Simulation summary

formula & system & theory & remark & thermodynamic energy threshold E_thr at 0 K [eV] \\
\hline
gas-phase dissociative ionization e⁻ + Ge(OH)(dmap) → Ge(OH)⁺ + dmap + 2 e⁻ & dmap: 1-dimethylamino-2-propoxo & ωB97M-V//ωB97X-D3(BJ) & not checked against measurements & 11.22 \\
gas-phase dissociative electron attachment e⁻ + YCp3 → YCp2 + Cp⁻ & - & PBE0-D3(BJ)//ωB97X-D3(BJ) & not checked against measurements & 2.21 \\
the gas-phase dissociative ionization e⁻ + NiOCl → NiO⁺ + Cl + 2 e⁻ & - & r²SCAN-D4//ωB97X-D3(BJ) & not checked against measurements & 13.05 \\
dissociative electron capture by gaseous C2Cl4 to give CCl2CCl + Cl⁻ & parent molecule: tetrachloroethylene & ωB97M-V//ωB97X-D3(BJ) & not checked against measurements & 0.27 \\
gas-phase electron-impact dissociative ionization WOS + e⁻ → S⁺ + WO + 2e⁻ & - & PBE0-D3(BJ)//ωB97X-D3(BJ) & not checked against measurements; a ground state's spin is unsure & 15.35 \\
the gas-phase dissociative ionization e⁻ + AlH(NEtMe) → AlH⁺ + NEtMe + 2 e⁻ & - & CCSD(T)//ωB97X-D3(BJ) & not checked against measurements & 10.75 \\
the gas-phase dissociative ionization e⁻ + TiF4(OH2) → TiF3(OH2) + F⁺ + 2 e⁻ & - & B2GP-PLYP-D3(BJ)//ωB97X-D3(BJ) & not checked against measurements & 22.81 \\
gas-phase ion-pair dissociation e⁻ + MnO2F → MnOF⁺ + O⁻ + e⁻ & - & r²SCAN-D4//ωB97X-D3(BJ) & not checked against measurements; a ground state's spin is unsure & 13.14 \\
gas-phase dissociative ionization e⁻ + Ga(OMe) → Ga⁺ + OCH3 + 2 e⁻ & - & PBE0-D3(BJ)//ωB97X-D3(BJ) & not checked against measurements & 9.93 \\
gas-phase ion-pair dissociation e⁻ + ZrHCl3 → ZrCl3⁺ + H⁻ + e⁻ & - & ωB97M-V//ωB97X-D3(BJ) & not checked against measurements & 10.04 \\
gas-phase electron-impact dissociative ionization AlF2I + e⁻ → F⁺ + AlFI + 2e⁻ & - & B2GP-PLYP-D3(BJ)//ωB97X-D3(BJ) & not checked against measurements & 23.86 \\
gas-phase ion-pair dissociation e⁻ + CHF2CF2CHF2 → CHF2CFCHF2⁺ + F⁻ + e⁻ & parent molecule: 1,1,2,2,3,3-hexafluoropropane & ωB97M-V//ωB97X-D3(BJ) & not checked against measurements & 10.99 \\
gas-phase dissociative attachment (e + Ni(CO)3(PH3) → PH3 + Ni(CO)3⁻) & - & ωB97M-V//ωB97X-D3(BJ) & not checked against measurements; the double hybrid and the other functionals disagree & -0.03 \\
the gas-phase dissociative ionization e⁻ + Al(SH) → Al + SH⁺ + 2 e⁻ & - & PBE0-D3(BJ)//ωB97X-D3(BJ) & not checked against measurements & 14.18 \\
gas-phase dissociative ionization e⁻ + SiF4(NHMe2) → SiF3(NHMe2)⁺ + F + 2 e⁻ & - & r²SCAN-D4//ωB97X-D3(BJ) & not checked against measurements & 11.83 \\
electron-attachment-induced fragmentation of vapor-phase MoFCl4 into MoFCl3⁻ and neutral Cl & - & ωB97M-V//ωB97X-D3(BJ) & not checked against measurements & -0.84 \\
gas-phase dissociative electron attachment e⁻ + Ga(NEt2)2 → Ga(NEt2) + NEt2⁻ & - & PBE0-D3(BJ)//ωB97X-D3(BJ) & not checked against measurements & 0.40 \\
gas-phase ion-pair formation e⁻ + Si(allyl)H3 → SiH3⁻ + allyl⁺ + e⁻ & - & r²SCAN-D4//ωB97X-D3(BJ) & not checked against measurements & 9.70 \\
gas-phase ion-pair formation e⁻ + ScCl2(OiPr) → ScCl(OiPr)⁺ + Cl⁻ + e⁻ & - & B2GP-PLYP-D3(BJ)//ωB97X-D3(BJ) & not checked against measurements & 7.99 \\
gas-phase electron-impact dissociative ionization ZrCl(NH2)2 + e⁻ → Cl⁺ + Zr(NH2)2 + 2e⁻ & - & r²SCAN-D4//ωB97X-D3(BJ) & not checked against measurements; a ground state's spin is unsure & 18.58 \\
the gas-phase dissociative electron attachment e⁻ + CrO2I2 → CrO2I⁻ + I & - & B2GP-PLYP-D3(BJ)//ωB97X-D3(BJ) & not checked against measurements; the double hybrid and the other functionals disagree & 0.25 \\
gas-phase dissociative ionization e⁻ + ZnMe(dmae) → Zn(dmae) + CH3⁺ + 2 e⁻ & dmae: 2-dimethylaminoethoxo & B2GP-PLYP-D3(BJ)//ωB97X-D3(BJ) & not checked against measurements & 12.90 \\
NSi2H6⁺ (isomerized) + Si + 2e⁻ channel in electron-impact ionization of gas-phase Si(NSi2H6) & - & PBE0-D3(BJ)//ωB97X-D3(BJ) & not checked against measurements & 10.30 \\
gas-phase dissociative ionization e⁻ + ZrCpBr2 → ZrBr2 + Cp⁺ + 2 e⁻ & - & r²SCAN-D4//ωB97X-D3(BJ) & not checked against measurements & 12.78 \\
the gas-phase dissociative electron attachment e⁻ + AlCl3(PMe3) → AlCl2(PMe3) + Cl⁻ & - & r²SCAN-D4//ωB97X-D3(BJ) & not checked against measurements & 1.62 \\
the gas-phase ion-pair formation e⁻ + AlHEt → AlEt⁺ + H⁻ + e⁻ & - & ωB97M-V//ωB97X-D3(BJ) & not checked against measurements & 8.55 \\
gas-phase ion-pair process e⁻ + Zr(OH)3 → Zr(OH)2⁺ + OH⁻ + e⁻ & - & r²SCAN-D4//ωB97X-D3(BJ) & not checked against measurements & 10.08 \\
the gas-phase dissociative electron attachment e⁻ + NiI → Ni⁻ + I & - & ωB97M-V//ωB97X-D3(BJ) & not checked against measurements; includes a large, rough spin-orbit shift & 1.89 \\
gas-phase ion-pair formation e⁻ + SnMe2(OMe) → SnMe(OMe)⁺ + CH3⁻ + e⁻ & - & ωB97M-V//ωB97X-D3(BJ) & not checked against measurements & 9.29 \\
gas-phase dissociative ionization e⁻ + WO2Et2 → WO2Et⁺ + C2H5 + 2 e⁻ & - & r²SCAN-D4//ωB97X-D3(BJ) & not checked against measurements & 11.26 \\
gas-phase dissociative ionization e⁻ + EtOH → CH2CH2OH + H⁺ + 2 e⁻ & parent molecule: ethanol & PBE0-D3(BJ)//ωB97X-D3(BJ) & - & 17.80 \\
gas-phase dissociative ionization e⁻ + SiMe2(iBu) → SiMe(iBu)⁺ + CH3 + 2 e⁻ & - & r²SCAN-D4//ωB97X-D3(BJ) & not checked against measurements & 9.87 \\